Computed values

[PBEsol on rescaled r2SCAN geometries] Ir (iridium) (Fm3̄m), free-standing [100] nanowire (d = 0.84 nm), 15 atoms/cell (remark: this method missed its lab check on elements' work functions; the relaxation wasn't fully converged): work function = 5.08 eV
[r2SCAN+rVV10] bare Ni(100) following hydrogen adsorption, 4.2 × 10¹⁴ cm⁻² H added, 0.96 nm² surface cell (remark: a rebuilt layer, which a real surface needn't reach; this method missed its lab check on level shifts): work function = 4.89 eV, change in work function from the unmodified surface = -0.17 eV